Simulation summary

Task: estimate the r2SCAN result for tetragonal TlInSe2 [I4/mcm].
Answer: optical permittivity ε_opt 8.43

Q: What does r2SCAN+rVV10 give for Ta₃SiBi₂ [Cm, No. 8]?
A: The net magnetization is 0.00 Bohr magnetons per atom.

Task: estimate the r2SCAN result for Ti₂Co₃RhIn₂ [P4̄m2, No. 115].
Answer: ΔE_f -0.39 eV atom⁻¹

Q: What does r2SCAN+rVV10 give for Be₃Sb₂P₄ [P1, No. 1]?
A: The ΔE_f is -0.18 eV atom⁻¹.

Task: estimate the r2SCAN result for MnGa₃ [P4₂/mnm, No. 136].
Answer: atomic volume 16.6 Å^3/atom

Q: What does r2SCAN give for ZnMn₃O₄ [I4̄2m, No. 121]?
A: The net magnetization is 0.00 Bohr magnetons per atom.

Task: estimate the the RPA on formation and cohesion (on r2SCAN's orbitals) result for TaVO4F2 [P1].
Answer: random-phase-approximation (RPA) formation energy -2.74 eV atom⁻¹

Task: estimate the r2SCAN result for MnGeTe3 [R-3].
Answer: atomic volume 29.7 Å^3/atom

Task: estimate the r2SCAN result for Nb₂Se₃ [P2₁/m, No. 11].
Answer: bulk modulus K 71 GPa

Q: What does r2SCAN+rVV10 give for Sn₂Se₇ [P3̄1m, No. 162] (without spin polarization)?
A: The calculated smallest valence-to-conduction band separation at the same k-point is 1.38 eV.

Task: estimate the r2SCAN+U+rVV10 result for CrTiF₈ [P1̄, No. 2].
Answer: atomic volume 12.0 Å^3/atom

Task: estimate the r2SCAN+rVV10 result for Ag₃ZrNbS₅ [P3, No. 143].
Answer: ΔE_f -0.92 eV atom⁻¹

Task: estimate the r2SCAN result for CaGeP2 [I-42d].
Answer: atomic volume 23.1 Å^3/atom

Task: estimate the PBEsol result for the (0001) face of Sc₂Mn₃Co [P6₃/mmc, No. 194] (without spin polarization).
Answer: workfunction 2.87 eV

Q: What does r2SCAN give for MoMnP [Pnma, No. 62]?
A: The theoretical density is 7.91 g/cm³, the energy above the convex hull of competing phases is 11 meV per atom, the cohesive energy is 4.58 eV atom⁻¹ and the electronic DOS g(E_F) is 0.45 per eV per atom.

Task: estimate the r2SCAN result for CaAl2F8 [C2/m].
Answer: net magnetization 0.00 Bohr magnetons per atom